Simulation summary

- Ni3Cu5 (Cm), (001) in-plane biaxial strain of +0.75%: PBEsol energy relative to the unstrained cell 0.834 meV/atom, mean in-plane stress, positive in tension 1.816 GPa
- Ti2HfO5 (Cm): PBEsol lattice constant a 9.808 Å, lattice constant b 3.953 Å, lattice constant c 9.554 Å, density 6.356 g/cm³, mean distance to the nearest neighbour 1.969 Å, β of the conventional cell 92.14 °